DFT results

Calculations on interfacial Re in the Cu(111)/N-TaN(0001) coincidence interface (N-terminated TaN, WC structure type) (Γ = 1/0.66 atoms/nm², 4:3 interface supercell, twisted by 30°, TaN lattice strained -0.6% and -0.6%) with PBEsol (remark: the same calculation in r2SCAN missed its lab check; an idealized interface, with no sites tried inside the TaN; the fracture surfaces are metastable) yield an effect of solute on work of separation, per solute atom, Rice-Wang (positive = cohesion-enhancing, negative = embrittling), TaN-side fracture surface carrying the solute of -0.36 eV.

Calculations on the gas-phase ligand exchange Zr(N(CH3)2)4 + BH3 → ZrH(N(CH3)2)3 + BH2N(CH3)2 with PBE0-D3(BJ)//ωB97X-D3(BJ) (remark: not checked against measurements; a lower saddle may exist) yield a TS enthalpy at 298 K relative to separated reactants (singlet pathway, step 2 of 2) of -91.2 kJ mol⁻¹.

Calculations on the recoil ejection of MoCl from the surface of monolayer MoS2 with an areal density of 8.6 nm⁻² of Cl substituted on the S sublattice (collective outward surface-normal recoil of 12.84 eV on MoCl with its co-shared ligands, 3 Mo-S, 2 Mo-Cl and 2 Cl-Mo substrate bonds, Mo 1.97 Å below the highest atom, 1.40 nm² cell, 0 K, one trajectory, ejecta = kicked atoms and ligands that came along, less those that separated) with r²SCAN molecular dynamics yield a sphere-projected magnetic moment of the leaving fragment at 13.7 fs of 0.00 μB, a sphere-projected magnetic moment of the leaving fragment at 27.91 fs of 1.69 μB, a sphere-projected magnetic moment of the leaving fragment at 47.71 fs of 2.55 μB, a sphere-projected magnetic moment of the leaving fragment at 68.32 fs of 2.64 μB, a sphere-projected magnetic moment of the leaving fragment at 92.84 fs of 2.45 μB and a sphere-projected magnetic moment of the leaving fragment at 117.77 fs of 2.53 μB.

Calculations on Fe on In's site with added H near the interface of amorphous HfO2 on amorphous In2O3 (3.0 Å into the amorphous In2O3 from interface 1) with HSE06 (remark: one site in one model; this method missed its lab check) yield a 57Fe isotropic hyperfine interaction at the main spin-bearing atom, charge state +1 of -20.4 MHz.

Calculations on a Ga atom (bonded to 5 O at 1.87 to 2.07 Å) in amorphous oxide with a metal composition of In:Ga:Zn = 3:2:1 (defect-free, melt-quenched sample 3) with r2SCAN (remark: such values missed their lab check; a learned potential made the glass) yield a nuclear quadrupole coupling constant C_Q of ⁷¹Ga of 19.1 MHz and a η (EFG) of 0.74.

Calculations on crystalline Sc(hfac)3 (molecular solid, P-3, 6 f.u. per primitive cell, assumed isostructural with the molybdenum analogue) with r²SCAN+rVV10//rev-vdW-DF2 (remark: the same calculation in rev-vdW-DF2 missed its lab check on differences between like compounds; melting and decomposition are ignored; a very soft mode may overstate the entropy and pressure) yield a log10 VP (Pa, 100 °C) of 0.6.

With HSE06 (partly with r²SCAN force constants) + T-matrix and Boltzmann transport, we obtain for Mg on Hf's site in monoclinic HfO2 [P21/c] (charge +1, 1 unpaired electron, no free-carrier scattering, 1e20 defects/cm³, averaged over directions) (remark: the same calculation in r2SCAN missed its lab check on dopants that give free carriers; the defect's scattering is probably a little low; leaves out scattering by the defect's spin or reorientation; the host's anharmonic force constants fit less well than usual) a lattice thermal conductivity (T = 300 K, boundary mean free path Λb = 20 nm) of 4.27 W/m·K, a lattice thermal conductivity (T = 300 K, boundary mean free path Λb = 100 nm) of 6.00 W/m·K and a lattice thermal conductivity (T = 300 K, boundary mean free path Λb = 1000 nm) of 8.07 W/m·K.

With r²SCAN+rVV10//rev-vdW-DF2, we obtain for AlCp adsorbed on Al-terminated Ni2Al3(10-11) (remark: the same calculation in rev-vdW-DF2 missed its lab check) a formation energy (against AlCp(g)) of -1.94 eV and a formation energy with Al(s), CH4(g) and H2(g) as reference states of 5.81 eV.